- Al6PAs3Sb2 (P3m1): PET-OMat-S (machine-learned potential) (remark: without LO-TO splitting) top zone-centre optical mode 412 cm-1
- NbSnO4 (P213): r²SCAN (remark: without LO-TO splitting) top zone-centre optical mode 905 cm-1